ordered Hf0.5Zr0.5O2 (space group Pc), substitutional F impurity at the O site adjacent to a substitutional W impurity at the Hf site (F_{O}–W_{Hf}), polar orthorhombic phase, Hf and Zr in alternate (001) planes, charge -1, spin 1, on the O site with 2 Hf and 1 Zr at a mean 2.11 Å, about C1 symmetry, nucleus: Zr with 7 O at 2.04 to 2.28 Å, 3.39 Å from the atom with the most spin / DD-PBE0 on HSE06 geometries (remark: hardly checked against measurements for such a metal; the isotropic part is numerically unsure by about 3 MHz; the isotropic part lacks core polarization) / ⁹¹Zr Fermi contact term A_iso -9.62 MHz
the reaction SiHF2* → SiHF* + F* on Co/Si-terminated CoSi2(110) / RPBE//rev-vdW-DF2 (remark: not checked against measurements) / reaction energy for separately adsorbed reactants and products 0.42 eV
m-hafnium dioxide, substitutional Ba impurity at the Hf site adjacent to H in an interstitial position (Ba_{Hf}–H_{i}), charge 0, spin 1/2, about C1 symmetry, nucleus: O with 3 Hf at 2.05 to 2.12 Å, 2.65 Å from the atom with the most spin / r2SCAN on HSE06 geometries (remark: this charge is never the stable one; in a test radical the isotropic part was over 25% off the all-electron value) / isotropic part of the ¹⁷O hyperfine tensor -8.34 MHz / ¹⁷O anisotropic HFCC A_aniso (A∥ = A_iso + 2A_aniso) -5.25 MHz
elementary step SiH4* → SiH3* + H* on CoSi(100) (Co/Si termination, CH2CHCH2 precoverage 3.4 nm⁻²), 1.17 nm² surface supercell / optB88-vdW//rev-vdW-DF2 (remark: the same calculation in rev-vdW-DF2 missed its lab check on clean surfaces' barriers; the layer rearranges into a higher form than its reference, and a lower one may exist; the clean surface's value is doubtful) / TS energy shift, covered minus clean surface, gas-referenced 0.36 eV
α-cristobalite SiO2(101) with a single-silanol surface concentration of 4.9 × 10¹⁴ cm⁻², reaction Ga-O-H* + Zr(NMe2)4 → Ga-O-Zr(NMe2)3* + HNMe2 (next cycle's ligand exchange; following O-H* + GaMe3 → O-GaMe2* + CH4 and then O-GaMe2* + H2O → O-GaMe(OH)* + CH4 and then O-GaMe(OH)* + H2O → O-Ga(OH)2* + CH4; the grafted Ga is bonded to one O and one OH of the surface), 1.63 nm² surface cell / r2SCAN+rVV10 (remark: not checked against measurements; other bonds change too; the starting surface has a lower form) / energy of reaction ΔE_r (reactants and products both separated) -1.36 eV / reaction energy ΔE_r before product desorption, referenced to the separated reactants -3.17 eV / ΔE for desorption of the volatile product 1.81 eV
BaZrO3 (perovskite, 8 f.u. cell, 1 In in place of Zr, 1 F in place of O), configuration: lowest-energy found, stress: none, space group: Pm / DD-PBE0 on r2SCAN+rVV10 geometries (remark: not checked against measurements; its symmetry isn't settled) / computed bandgap energy 5.1 eV
clean Ir(111), band of the symmetric C-H stretch of CH2 bonded to C and Ir (mixed with the antisymmetric C-H stretch of CH3 bonded to C; one mode per cell) at the reacting site before the step Et* + H* → C2H6 (earlier: C2H6 dissociates at a bond to H), 1.0 nm² supercell / rev-vdW-DF2 (remark: not checked against measurements) / per-cell infrared absorption intensity for light polarized normal to the surface 7.9 km/mol
cubic Y2O3 (space group Ia-3), N on O's site next to interstitial H, charge -1, spin 1/2, about C1 symmetry, nucleus: O with 4 Y at 2.22 to 2.29 Å, 2.25 Å from the atom with the most spin / DD-PBE0 on HSE06 geometries (remark: this charge is never the stable one) / isotropic part of the ¹⁷O hyperfine tensor -14.3 MHz / ¹⁷O anisotropic HFCC A_aniso (A∥ = A_iso + 2A_aniso) -3.43 MHz / nuclear quadrupole coupling constant of ¹⁷O -0.97 MHz / Voronoi spin population of the atom 0.062 electrons